substitutional nitrogen (N_O) with additional hydrogen near the a-Al2O3/a-In3GaZn2O8 heterointerface, 2.4 Å deep in a-In3GaZn2O8, measured from interface 1; r²SCAN (remark: one site in one model; a metastable level in HSE06; the glass itself may hold the carrier; the passivant doesn't stay bonded at the defect; includes a wider rearrangement of the stack; its depth differs with its charge; the same calculation in HSE06 missed its lab check); E(+5/+4) − EV, with EV of amorphous In3GaZn2O8: 1.08 eV; E(+4/+3) − EV, with EV of amorphous In3GaZn2O8: 0.60 eV
V_O + N near the interface of a-HfO2 on a-In3GaZn2O8, 0.0 Å deep in a-HfO2, measured from interface 2; HSE06 (remark: one site in one model; the glass itself may hold the carrier; a nearby site is lower; a lower state of another sort isn't counted; includes a wider rearrangement of the stack; this method missed its lab check); E(+5/+4) − EV, with EV of amorphous In3GaZn2O8: 0.61 eV